Calculated properties

r2SCAN predicts that the (100) surface of CdAsP (space group Pna21) has an ionization potential (IP) of 4.81 eV.